DFT results

Crystal	Space group	Functional	Heat of formation [eV per atom]
Mg2In3	R-3m	DFT-PBEsol	-0.08